clean Cu(111), Ge atom (bonded to 3 Cu of the surface) of reacted GeCl2 (split into Ge (on Cu) and 2 × Cl (on Cu)), coverage 1.14 per nm²
functional: r2SCAN+rVV10
remark: other products may be lower
min. Ge-Cu bond length (to surface): 2.35 Å
longest Ge–Cu bond length to the surface: 2.36 Å
height h above the top non-H atom of the adsorbate-free slab: 1.8 Å